DFT results

Formula, System, Functional, Remark, ²⁹Si isotropic hf coupling (Axx + Ayy + Azz)/3 [MHz], ²⁹Si dipolar hyperfine coupling T (A∥ = a_iso + 2T) [MHz]
beta-silicon nitride, "interstitial Au, charge 0, spin 1/2, about C3h symmetry, nucleus: Si with 4 N at 1.73 to 1.74 Å, 3.96 Å from the atom with the most spin, mean of 6 alike", DFT-HSE06, the isotropic part lacks core polarization, 0.49, -0.25